Formula, Space group, System, Theory, Volume [Å³ per atom]
NbW3, "Immm, no. 71", P = 8 GPa, mBEEF, 15